Compound & System & Method & Wiberg bond order from Ni to the ligand's phosphoryl O & Lowest Ni–OH2 Wiberg bond index & Largest Ni–O(water) Wiberg bond index \\
\hline
[Ni(P$_2$O$_7$)(H$_2$O)$_4$]²⁻ anion in water & octahedral, triplet, ligand bound by 2 phosphoryl O; ligand, in any protonation state: pyrophosphate & ωB97M-V/SMD//B3LYP-D4 with no outer waters & 0.20 & 0.14 & 0.16 \\